{"compound": "methylated amorphous SiO2 as a model for SiOCH, with 2.8 Si–CH3 nm⁻² and 1.4 OH nm⁻²", "system": "(diisopropylamino)silane adsorbed, lateral cell area 1.45 nm², under 10 Pa of gas", "method": "transition-state theory on HSE06-D3(BJ)//r²SCAN+rVV10", "remark": "not checked against measurements; one patch of a glass that a learned potential made; the slab may have a lower form", "log10 of the equilibrium fractional coverage by the intact molecule, ignoring reactions (250 °C)": -7.7}
{"compound": "clean anatase TiO2(101) surface", "system": "C atom (in C5HF6O2; bonded to O and 2 C; one of 2 alike) of reacted hexafluoroacetylacetone (enol) (split into C5HF6O2 (on Ti) and H (on O)), adsorbed at a surface density of 0.86 × 10¹⁴ per cm²", "method": "r²SCAN on r²SCAN+rVV10 geometries", "remark": "other products may be lower; less sure, as electrons probably drifted into a level that the hole pulls down", "Bader charge of C (with the core hole, counting its charge) [e]": -0.27, "adsorbate's gain of Bader electrons with the core hole (which overstates the charge transfer)": 0.21}
{"compound": "noncentrosymmetric orthorhombic Pca2₁ polymorph of HfO2", "system": "film constrained in plane to the (111) net of the polar phase, biaxially strained by +2%, in its own energetically favored orientation", "method": "HSE06 on r²SCAN+rVV10 geometries", "remark": "not checked against measurements", "energy relative to the polar Pca21 film [meV per formula unit]": 0.0}
{"compound": "gas-phase dissociative ionization e⁻ + SiMe3I → SiMe3⁺ + I + 2 e⁻", "method": "PBE0-D3(BJ)//ωB97X-D3(BJ)", "remark": "not checked against measurements", "thermochemical threshold energy at 0 K [eV]": 9.73}
{"compound": "Si(100)-(2×1), with one H on each dimer atom, then modified (H replaced by Cl: 6.8 per nm²)", "system": "recoil ejection of Cl from the surface, kick along the outward normal to the Cl atom, which has 1 Cl-Si bond to the surface and is outermost, 1.18 nm² cell at 0 K, one trajectory after a recoil of 5.111 eV", "method": "r²SCAN molecular dynamics", "gain in potential energy (at 10.13 fs) [eV]": 0.96, "gain in potential energy (at 22.51 fs) [eV]": 2.16, "gain in potential energy (at 38.02 fs) [eV]": 3.20, "gain in potential energy (at 58.61 fs) [eV]": 4.00, "gain in potential energy (at 82.46 fs) [eV]": 4.23}
{"compound": "a-InGaZnO4 at a low density of 4.75 g/cm³", "system": "metal with a share of the trapped electrons at interstitial H (charge -1; with two electrons trapped on metals)", "method": "HSE06 ΔSCF on r²SCAN geometries", "remark": "not checked against measurements; a learned potential made the glass; without the cell's charged background, about 0.2 eV higher per unit of positive charge; some sites may ionize in a larger cell; some sites include a lasting rearrangement of the glass; most sites are probably less stable than at charge +1", "core-level In 3d binding-energy shift (relative to its element's mean in the defect-free film, mean over 32 sites where that is In) [eV]": -0.67, "core-level In 3d binding-energy shift (relative to its element's mean in the defect-free film, lowest of 32 sites where that is In) [eV]": -1.74, "core-level In 3d binding-energy shift (relative to its element's mean in the defect-free film, highest of 32 sites where that is In) [eV]": -0.02, "core-level In 3d binding-energy shift (relative to its element's mean in the defect-free film, mean over the 6 sites where it's bonded to 2 O) [eV]": -0.60, "core-level In 3d binding-energy shift (relative to its element's mean in the defect-free film, mean over the 17 sites where it's bonded to 3 O) [eV]": -0.65, "core-level In 3d binding-energy shift (relative to its element's mean in the defect-free film, mean over the 6 sites where it's bonded to 4 O) [eV]": -0.78}
{"compound": "clean Ru(0001)", "system": "F atom (bonded to 3 Ru of the surface; one of 3 alike) of reacted SF6 (split into F3S (on Ru) and 3 × F (on Ru)), adsorbed at a surface density of 0.99 × 10¹⁴ per cm²", "method": "r²SCAN+rVV10", "remark": "other products may be lower", "shortest bond length F-Ru (to the surface) [Å]": 2.21, "longest bond length F-Ru (to the surface) [Å]": 2.28, "height above the adsorbate-free surface's top heavy atom [Å]": 1.7}
{"compound": "adsorbate-free α-Al2O3(0001)", "system": "ordered monolayer of the alcohol C8H18O (R-OH → RO* + H*, R = octyl, H* on a surface anion), surface density 3.41 molecules per nm², 2 in each cell", "method": "optB88-vdW on rev-vdW-DF2 geometries", "remark": "not checked against measurements; protons moved, so the layer isn't quite the equation's product; a surface atom has sunk, which raises the work function, and another form may be as low", "reaction energy per molecule (from the uncoated surface and the gas, negative if favourable) [eV]": -2.61}
{"compound": "extra potassium atom in phosphosilicate glass with a 1:8 P-to-Si ratio", "system": "in charge state +1, E_F = (E_VBM + E_CBM)/2, averaged over the most favourable site per cell", "method": "PBEsol on r²SCAN geometries", "remark": "not checked against measurements; the glass is a bond-switching model", "solution energy (against bulk K) [eV]": -2.27, "solution energy (against a free K atom) [eV]": -3.20}
{"compound": "transition state for MoCl5 + cyclo[OSiH2OSiH2OSiH2] → Mo(OSiH2OSiH2OSiH2Cl)Cl4 in the gas phase", "system": "doublet path; second reactant: a molecular model of a siloxane ring of three Si; surface modeled: silica", "method": "ωB97X-D3(BJ)", "Si-Cl distance (forming bond) [Å]": 2.29, "Si-Cl Mayer bond order (forming bond)": 0.68}
{"compound": "cubic Ge (germanium)", "space_group": "#227", "system": "undissociated screw dislocation, Burgers vector 1/2⟨110⟩, line along ⟨110⟩, core structure: shuffle set, in the middle of a six-membered ring, dipole array with cores 19 Å apart", "method": "HSE06 on r²SCAN geometries", "remark": "the same calculation in r2SCAN missed its lab check; the cell has little or no gap, so it may not be converged; the lowest core is split in two, so its energy depends on the cell", "core energy above that of the lowest structure in r2SCAN [eV/Å]": 0.219}
{"compound": "adsorbed-state dissociation Ir(CH3NC(CH3)NCH2)* → Ir* + CH3NC(CH3)NCH2* on IrAl(110) terminated by both Al and Ir", "method": "r²SCAN+rVV10//rev-vdW-DF2", "remark": "the same calculation in rev-vdW-DF2 missed its lab check; the barrier may be too low, as DFT didn't follow the whole path", "activation barrier from the adsorbed reactant [eV]": 0.98}
{"compound": "clean Mo(110)", "system": "MoOF4 adsorbed on a full inhibitor layer of acetylacetone (enol) (bound by Hacac → C5H7O2* + ½ H2; 3.3 per nm²), lateral cell area 1.54 nm², under 10 Pa of gas", "method": "transition-state theory on rev-vdW-DF2//r²SCAN+rVV10", "remark": "not checked against measurements; each molecule is taken to wait as the bound ion; the adsorbed precursor is ionized, so this holds only at about one per cell; with estimated vibrations", "log10 of the equilibrium fractional coverage by the intact molecule, ignoring reactions (400 °C)": -4.7}
{"compound": "[Cu(H2O)6]²⁺ + C2H3O3⁻ = [Cu(C2H3O3)(H2O)4]⁺ + 2 H2O (aqueous)", "system": "ligand, in any protonation state: glycolate", "method": "ωB97M-V/SMD//B3LYP-D4 with no outer waters", "remark": "this method missed its lab check; the method's mean absolute error on like measurements is 8.1 log units", "log10 of the binding constant at 25 °C": 8.7, "standard Gibbs energy of reaction at 25 °C [kJ/mol]": -49.6}
{"compound": "freestanding (111)-oriented ZrO2 thin film 4 cation layers thick, cut from the ferroelectric orthorhombic Pca2_1 phase", "system": "polar axis ∥ c, adsorbate-free", "method": "r²SCAN+rVV10", "remark": "not checked against measurements; the k-mesh can miss a band edge", "electron affinity (from the bulk band edge, polarization's positive face) [eV]": 2.51, "electron affinity (from the bulk band edge, polarization's negative face) [eV]": 3.58}
{"compound": "a-HfO2 with Ru(0001) top and bottom electrodes", "system": "mean line of the regular Ru atoms inside the electrode in a stack", "method": "r²SCAN ΔSCF", "remark": "one small model of the interface; the stack has a lower, rebuilt form", "difference of the Ru 3d binding energy from that of gaseous RuO4 (the solid's counted from the Fermi level, and the gas's from the vacuum level) [eV]": -15.14}
{"compound": "O-site N dopant in amorphous InGaZnO (In/Ga/Zn = 10/1/1)", "system": "O site with Ga–O = 1.87 Å and In–O = 2.19, 2.31 Å before defect formation", "method": "HSE06", "remark": "a learned potential made the glass; not checked against measurements, and a related check on crystals missed; one site in one model", "reaction energy of filling the O vacancy (negative if favourable) (from ½N2, charge 0 when empty and -1 when filled, Fermi level at the conduction band minimum) [eV]": 0.49, "reaction energy of filling the O vacancy (negative if favourable) (from ½N2, charge +2 when empty and -1 when filled, Fermi level at the conduction band minimum) [eV]": 1.42}
{"compound": "As vacancy close to the interface between Al2O3 and the cation-terminated (001) surface of In0.5Ga0.5As", "system": "In0.5Ga0.5As side of interface 2 between the lower cation-terminated In0.5Ga0.5As(001) surface and Al2O3, depth 7.9 Å, site bonded to 2 Ga and 2 In", "method": "HISS", "remark": "one site in one model; the same calculation in HSE06 missed its lab check", "effective correlation energy U (charge +2) [eV]": -0.55, "effective correlation energy U (charge +1) [eV]": 1.42, "effective correlation energy U (charge 0) [eV]": -0.09}
{"compound": "wurtzite GaN with In on 8.33% of the cation sites", "system": "stress-free, one quasi-random Ga44In4N48 cell, lowest unconstrained path found for polarization reversal in 48 formula units", "method": "HSE06 on r²SCAN+rVV10 geometries", "remark": "not checked against measurements", "switching barrier [meV per formula unit]": 109.8}
{"compound": "TiN (100), bare", "system": "reaction MoOCl4 → MoOCl3* + Cl* at a full inhibitor layer of acetylacetone (enol) (bound by Hacac → C5H7O2* + ½ H2; 3.4 per nm²), 1.78 nm² periodic slab model", "method": "r²SCAN+rVV10", "remark": "not checked against measurements; its electronic state is in doubt; the adsorbed precursor is ionized, so this holds only at about one per cell", "activation barrier (from the adsorbed state) [eV]": 1.61}
{"compound": "near-interface N-Ga3 dangling bond for Al2SiO5 on GaN(0001)", "system": "1.0 Å into the GaN from interface 2, the N face, (000-1), of GaN against Al2SiO5, total charge 0, reaction: N• + H2 → N-H + H", "method": "r²SCAN", "remark": "one path at one site in one model; not checked against measurements", "forward barrier [eV]": 0.22, "reverse barrier [eV]": 0.57, "reaction energy (final less initial state) [eV]": -0.35}
{"compound": "one oxygen atom on defect-free free-standing single-layer hexagonal BN", "method": "transition-state theory on HSE06-D3(BJ) on r²SCAN+rVV10 geometries", "remark": "not checked against measurements; bonds of the sheet break open; the atom probably desorbs more easily than it passes; rough, by a factor of ten or more; no tunnelling", "log10 of the rate of crossing the barrier through the sheet in s⁻¹ (from where it lands, 25 °C)": -50.2, "log10 of the rate of crossing the barrier through the sheet in s⁻¹ (from where it lands, 400 °C)": -15.0}
{"compound": "SnO2 (P42/mnm) doped on the O site at an atomic ratio F/(F + O) = 1.56% (8.6×10²⁰ cm⁻³)", "system": "without spin-orbit coupling, periodic arrangement of neutral dopant atoms, undoped bulk r2SCAN cell dimensions", "method": "TASK on r²SCAN geometries", "remark": "the same calculation in HSE06 missed its lab check", "calculated change in the band gap (undoped host with as many electrons in jellium) [eV]": -0.013, "rise of the absorption edge (undoped host with as many electrons in jellium) [eV]": 1.193, "optical effective mass (undoped host with as many electrons in jellium) [m_e]": 0.387, "unscreened plasma energy (undoped host with as many electrons in jellium) [eV]": 1.75}
{"compound": "zinc blende indium arsenide", "system": "substitutional zirconium on the indium site", "method": "HSE06", "remark": "this method missed its lab check", "highest stable charge [e]": 1, "lowest stable charge [e]": 0.00}
{"compound": "gaseous InH3(NMe3)", "system": "name: trihydrido(trimethylamine)indium", "method": "CCSD(T)//ωB97X-D3(BJ)", "remark": "not checked against measurements", "vertical ionization energy [eV]": 9.49, "adiabatic ionization energy (the cation is in loosely held pieces) [eV]": 8.54}
{"compound": "rutile MgF2", "space_group": "P42/mnm", "system": "Si on Mg's site", "method": "G₀W₀@r²SCAN + r²SCAN relaxation energies", "remark": "an unsure finite-size correction; the host's gap may be too narrow; not converged with the cell's size; not checked against measurements", "transition level above valence band (+2/0) [eV]": 8.51}
{"compound": "adsorbate-free Cu(111) paired with hydroxylated monoclinic-phase ZrO2(-111) bearing 4.5 bridging OH per square nanometre", "system": "initial uptake of HfCl4 after the inhibitor (dimethylamino)trimethylsilane (100 Pa; a full layer wherever it stays), precursor partial pressure 10 Pa", "method": "transition-state theory on optB88-vdW//r²SCAN+rVV10 (no better than guessing on published processes)", "remark": "r2SCAN+rVV10 missed its lab check on sticking probabilities; first steps on ideal surfaces, not a film's selectivity; the limits are for a further step that takes 1 s or no time; this approach missed its lab check on selectivity", "lower limit of log10 of the uptake rate on Cu(111) over that on ZrO2 (150 °C)": 3.4, "upper limit of log10 of the uptake rate on Cu(111) over that on ZrO2 (150 °C)": 11.4}
{"compound": "cubic Ni (nickel)", "space_group": "#225", "system": "hydrogen at an interstitial site, FM order, additional low-lying site, 4 Ni around H, nearest perfect-crystal Ni site 1.54 Å away", "method": "RPBE", "shortest H-Ni distance [Å]": 1.63}
{"compound": "the reaction AlH(CH3O)* → Al(CH3O)* + H* on Al-terminated Al3Ta(110)", "method": "harmonic transition-state theory on optB88-vdW//rev-vdW-DF2", "remark": "the same calculation in rev-vdW-DF2 missed its lab check on barriers; the saddle is mainly another motion than the bond's breaking", "log10 of the forward rate constant in s⁻¹ (200 °C)": 3.9, "log10 of the forward rate constant in s⁻¹ (300 °C)": 5.5, "log10 of the forward rate constant in s⁻¹ (400 °C)": 6.6, "log10 of the backward rate constant in s⁻¹ (300 °C, per site at unit coverages)": 13.1}
{"compound": "asymmetric 61.9° grain boundary (1 -5 5)/(-7 -1 1) (Σ17) in L12 Al3Li", "method": "PBEsol + Landauer transport", "remark": "the same calculation in r2SCAN missed its lab check on pure metals' clean boundaries", "specific resistance [fΩ m²]": 0.795, "mean electron reflection probability [%]": 43.0, "Landauer conductance per area [×10¹⁵ S/m²]": 0.5412}
{"compound": "orthorhombic Al3Ni5", "space_group": "#65", "system": "Al–vacancy pair on the Ni sublattice, cell chosen so that a < b", "method": "PBEsol", "remark": "the same calculation in r2SCAN missed its lab check on diffusion in compounds", "migration barrier (along c) [eV]": 1.91, "activation energy of diffusion, formation plus migration (along c, stoichiometric crystal at 300 °C) [eV]": 3.30, "migration barrier counted from the lowest metastable state on its path (along c) [eV]": 1.86}
{"compound": "decomposition of adsorbed Ir(CH2CHCH2)(CO)3 to adsorbed Ir(CO)3 and adsorbed CH2CHCH2 on the Ir(111) surface", "method": "rev-vdW-DF2", "remark": "this method missed its lab check; it probably has a faster way to split", "energy of the transition state relative to the gas-phase reactant [eV]": -3.34}